Crystal	Symmetry	Functional	Result
SnAlAg₆	P4/mmm, No. 123	r2SCAN	mean Bader basin volume V_Bader of Ag 18.2 Å³; mean Bader basin volume V_Bader of Al 12.2 Å³; mean Bader basin volume V_Bader of Sn 20.4 Å³
AlGaSrTe₄	P4/nbm, No. 125	r2SCAN+rVV10	mean Bader basin volume V_Bader of Sr 21.3 Å³; mean Bader basin volume V_Bader of Ga 16.4 Å³; mean Bader basin volume V_Bader of Al 8.1 Å³; mean Bader basin volume V_Bader of Te 45.1 Å³
Sb₇O₅F₁₁	C2, No. 5	r2SCAN	mean Bader basin volume V_Bader of Sb 19.6 Å³; mean Bader basin volume V_Bader of O 13.3 Å³; mean Bader basin volume V_Bader of F 14.9 Å³
Zn₂AuBa₆N	P2₁/c, No. 14	r2SCAN	mean Bader basin volume V_Bader of Ba 35.4 Å³; mean Bader basin volume V_Bader of Au 42.7 Å³; mean Bader basin volume V_Bader of Zn 54.0 Å³; mean Bader basin volume V_Bader of N 20.8 Å³
RbCs₂Ge₂Br₇	C2/m, No. 12	r2SCAN+rVV10	mean Bader basin volume V_Bader of Cs 40.0 Å³; mean Bader basin volume V_Bader of Rb 31.2 Å³; mean Bader basin volume V_Bader of Ge 17.1 Å³; mean Bader basin volume V_Bader of Br 39.4 Å³
IrCrFeO₆	P-31c, No. 163	r2SCAN+U	mean Bader basin volume V_Bader of Fe 7.7 Å³; mean Bader basin volume V_Bader of Cr 7.1 Å³; mean Bader basin volume V_Bader of Ir 10.6 Å³; mean Bader basin volume V_Bader of O 11.1 Å³
CoY₂B₁₀	Pbam, No. 55	r2SCAN	mean Bader basin volume V_Bader of Y 13.8 Å³; mean Bader basin volume V_Bader of Co 10.9 Å³; mean Bader basin volume V_Bader of B 8.8 Å³
ZnNi₃YB	P6/mmm, No. 191	r2SCAN	mean Bader basin volume V_Bader of Y 14.5 Å³; mean Bader basin volume V_Bader of Ni 13.3 Å³; mean Bader basin volume V_Bader of Zn 14.0 Å³; mean Bader basin volume V_Bader of B 7.9 Å³